crystal; space group; method; theoretical band gap [eV]
tetragonal HgI4Li2Zn; I-42m; HSE; 3.0